Calculated properties

When Ag(O2)F (C222_1, no. 20) is calculated with r2SCAN meta-GGA, the phonon cut-off frequency ν_max is 1414 1/cm, the phonon band centre is 264 1/cm, the TD derived from the average phonon frequency is 506 K, the largest gap in the phonon spectrum is 979 1/cm, the zero-point energy is 49.0 meV per atom and the specific heat at constant volume at 298 K is 0.542 J/(g K).